| crystal | space group | case | method | remark | result |
|---|---|---|---|---|---|
| defect complex V_O + 2 H near the heterointerface of a monoclinic HfO2(001) film on amorphous SiO2 | - | 2.0 Å from interface 1 on the amorphous SiO2 side | HSE | one site in one model; not checked against measurements | binding energy (positive if bound) relative to 2 separate atoms of interstitial H 3.2 Å into the amorphous SiO2 (Fermi level at mid-gap of monoclinic HfO2) -1.53 eV |
| amorphous indium gallium oxide with an atomic In:Ga ratio of 1:5 | - | O atom (of a hydroxyl; neighbours Ga at 1.87 Å (which has 4 O), In at 2.19 Å (5 O); H at 0.999 Å; 1.0 Å from the defect) at interstitial H (charge +1; as a hydroxyl; nearest metals Ga at 2.4 Å, In at 2.6 Å, Ga at 2.7 Å, Ga at 2.9 Å and Ga at 3.0 Å) | r2SCAN ΔSCF | a learned potential made the glass; without the cell's charged background, about 0.2 eV higher per unit of positive charge | core-level O 1s binding-energy shift (relative to its element's mean in the defect-free film) 1.25 eV |
| clean GaAs(110) surface after uptake of 11.8 F atoms/nm² | - | reaction F(g) → F(surface), 1.35 nm² slab cell | rev-vdW-DF2//r2SCAN+rVV10 | r2SCAN+rVV10 missed its lab check on metals; a rebuilt layer, which a real surface needn't reach | mean reaction energy (from zero up to this coverage) -4.47 eV |
| OH-terminated anatase TiO2(001) (4.7 terminal OH nm⁻²) | - | C atom (in C4H10AlO; bonded to 3 H and Al) of the adsorbed product of the step O-H* + AlMe2(OiPr) → O-AlMe(OiPr)* + CH4, θ = 0.78 nm⁻² | r2SCAN ΔSCF on r2SCAN+rVV10 geometries | its lab check passed, but had no case like this; the real surface's full reconstruction is left out; the product may have lower forms | core-level C 1s binding energy (from the vacuum level of the adsorbate-free surface, calibrated to one measured line) 288.61 eV |
| amorphous indium gallium oxide with an atomic In:Ga ratio of 1:1 | - | Ga atom (bonded to 4 O at 1.82 to 2.01 Å), pristine, quenched model 7 | LAK on r2SCAN geometries | such values missed their lab check; a learned potential made the glass | quadrupole coupling C_Q of ⁷¹Ga 24.2 MHz |
| polar orthorhombic HfO2 | Pca21 | Ta_Hf, charge 0, spin 1/2, about C1 symmetry, nucleus: O with 1 Ta at 2.13 Å and 3 Hf at 2.13 to 2.23 Å, 2.13 Å from the atom with the most spin | r2SCAN on HSE06 geometries | the electron may be partly the host's own | quadrupole coupling eQVzz/h of ¹⁷O -1.90 MHz; net spin on the atom (in its Voronoi cell) 0.042 electrons |
| GaN | - | nearest-neighbor Sc_Ga–Mn_Ga pair, charge +2, spin 1, about Cs symmetry, nucleus: Ga with 4 N at 1.92 to 2.04 Å, 3.18 Å from the atom with the most spin, mean of 2 alike | HSE | - | quadrupole coupling eQVzz/h of ⁶⁹Ga 31.4 MHz; field-gradient asymmetry η 0.07; net spin on the atom (in its Voronoi cell) 0.008 electrons; net s spin on the atom (in its PAW sphere) 0.003 electrons; net p spin on the atom (in its PAW sphere) 0.006 electrons |
| the gas-phase dissociative electron attachment e⁻ + LaCp2(SiH3) → LaCp(SiH3) + Cp⁻ | - | - | PBE0-D3(BJ)//ωB97X-D3(BJ) | not checked against measurements | thermochemical threshold energy at 0 K 2.58 eV |